DFT results

We ran r2SCAN+D3(BJ) on Ag substituting for Mg in T2-MgAl2C2 (P-3m1) (1 in 9) (remark: doubtful) and found that its total spin magnetic moment of the cell is 1 μB and its maximum spin magnetic moment on a single atom is 0.159 μB.
We ran HSE06@PBE on the vacancy-ordered double perovskite cesium tin(IV) bromide (111) surface (Fm-3m) (slab thickness = 18.7 Å) and found that its theoretical lowest direct bandgap is 2.609 eV.